Calculated properties

[r2SCAN+U] triclinic LaNiO2(O2) (space group No. 2): density = 5.62 g/cm³, energy above competing phases = 169 meV/atom
[r2SCAN+rVV10] orthorhombic CsAg2NbSe4 (space group No. 40): density = 5.16 g/cm³, energy above competing phases = -10 meV/atom, cohesive energy = 3.89 eV/atom
[DFT-LDA] InSnTe2 (space group R-3m): density = 6.92 g/cm³, energy above competing phases = 15 meV/atom, states at Fermi level = 0.46 per eV per atom
[r²SCAN] triclinic Lu4Hf3O12 (space group No. 2): density = 9.88 g/cm³, energy above competing phases = -20 meV/atom, cohesive energy = 7.56 eV/atom
[r²SCAN] orthorhombic ThTc2Al10 (space group No. 63): density = 5.34 g/cm³, energy above competing phases = -22 meV/atom, cohesive energy = 4.64 eV/atom, states at Fermi level = 0.44 per eV per atom
[DFT-LDA] A15 Nb3Al: density = 7.62 g/cm³, energy above competing phases = 37 meV/atom, states at Fermi level = 1.53 per eV per atom; vs experiment: density 7.3 g/cm³ (A15)
[r²SCAN] ErAs (space group Fm-3m): density = 8.48 g/cm³, energy above competing phases = -471 meV/atom, states at Fermi level = 0.08 per eV per atom
[r²SCAN] tetragonal V3P (space group No. 86): density = 5.99 g/cm³, energy above competing phases = -82 meV/atom, cohesive energy = 5.09 eV/atom, states at Fermi level = 0.64 per eV per atom
[r²SCAN] rhombohedral CoPtO2 (space group No. 166): density = 11.61 g/cm³, energy above competing phases = -113 meV/atom, cohesive energy = 5.10 eV/atom, states at Fermi level = 0.10 per eV per atom
[r²SCAN] tetragonal Sr2VO4 (space group No. 139): density = 5.26 g/cm³, energy above competing phases = -8 meV/atom, cohesive energy = 5.85 eV/atom, states at Fermi level = 0.36 per eV per atom
[r²SCAN] Sr5Si2N6 (space group C2/c): density = 4.45 g/cm³, energy above competing phases = -57 meV/atom, cohesive energy = 4.82 eV/atom
[r2SCAN+rVV10] monoclinic BiTa3O9 (space group No. 11): density = 8.98 g/cm³, energy above competing phases = 11 meV/atom, cohesive energy = 6.92 eV/atom
[r²SCAN] tetragonal BaRh2B2 (space group No. 139): density = 6.93 g/cm³, energy above competing phases = -44 meV/atom, cohesive energy = 5.64 eV/atom, states at Fermi level = 0.22 per eV per atom
[r²SCAN] Ho2Ni2Al (space group Immm): density = 8.66 g/cm³, energy above competing phases = -11 meV/atom, states at Fermi level = 0.55 per eV per atom
[r2SCAN+rVV10] HgSiSb2 (space group I-42d): density = 6.56 g/cm³, energy above competing phases = 128 meV/atom, cohesive energy = 2.66 eV/atom
[r²SCAN] cubic BSb: density = 6.09 g/cm³, energy above competing phases = 304 meV/atom, cohesive energy = 4.06 eV/atom
[r²SCAN] cubic La4Re6O19 (space group No. 197): density = 8.85 g/cm³, energy above competing phases = -11 meV/atom, cohesive energy = 6.43 eV/atom, states at Fermi level = 0.09 per eV per atom
[vdW-DF3-opt2] Sc4NCl5 (space group C2/m): density = 3.31 g/cm³, energy above competing phases = -8 meV/atom, states at Fermi level = 0.15 per eV per atom
[vdW-DF3-opt2] Sc4SbTe3 (space group I4/mmm): density = 5.70 g/cm³, energy above competing phases = 46 meV/atom, states at Fermi level = 0.62 per eV per atom
[r²SCAN] orthorhombic MnFe2 (space group No. 63): density = 7.05 g/cm³, energy above competing phases = 161 meV/atom, cohesive energy = 4.03 eV/atom, states at Fermi level = 0.61 per eV per atom
[r²SCAN] α-SrSiO3 (space group No. 15): density = 3.65 g/cm³, energy above competing phases = -57 meV/atom, cohesive energy = 6.27 eV/atom; vs experiment: density 3.65 g/cm³ (monoclinic)
[r²SCAN] cubic Hg3BeTe4 (space group No. 215): density = 7.29 g/cm³, energy above competing phases = 32 meV/atom
[r²SCAN] tetragonal Zr5CrSb2 (space group No. 140): density = 7.19 g/cm³, energy above competing phases = 33 meV/atom, cohesive energy = 5.15 eV/atom, states at Fermi level = 0.75 per eV per atom
[r²SCAN] orthorhombic ScAlN2 (space group No. 26): density = 3.42 g/cm³, energy above competing phases = 197 meV/atom, cohesive energy = 6.01 eV/atom
[r2SCAN+rVV10] Hg2CdTe2S (space group Cmc21): density = 7.10 g/cm³, energy above competing phases = 56 meV/atom, cohesive energy = 2.13 eV/atom
[r²SCAN] cubic Cs2NaTmCl6 (space group No. 225): density = 3.66 g/cm³, energy above competing phases = -28 meV/atom
[r²SCAN] PuPtP (space group P63/mmc): density = 13.15 g/cm³, energy above competing phases = 24 meV/atom, cohesive energy = 5.41 eV/atom, states at Fermi level = 0.27 per eV per atom
[HSE] monoclinic NdMoO4 (space group No. 14): density = 6.57 g/cm³, energy above competing phases = 69 meV/atom
[r2SCAN+rVV10] ZnSiBi2 (space group I-42d): density = 7.05 g/cm³, energy above competing phases = 220 meV/atom, cohesive energy = 2.68 eV/atom, states at Fermi level = 0.01 per eV per atom
[r²SCAN] tetragonal Sc5Ga2Bi (space group No. 140): density = 5.41 g/cm³, energy above competing phases = 2 meV/atom, cohesive energy = 4.16 eV/atom, states at Fermi level = 0.85 per eV per atom
[r2SCAN+rVV10] monoclinic Mg2Pb2AsP3 (space group No. 5): density = 4.88 g/cm³, energy above competing phases = 208 meV/atom, cohesive energy = 3.14 eV/atom
[r²SCAN] orthorhombic YBe2B4O8(BO3) (space group No. 33): density = 3.03 g/cm³, energy above competing phases = -5 meV/atom, cohesive energy = 6.78 eV/atom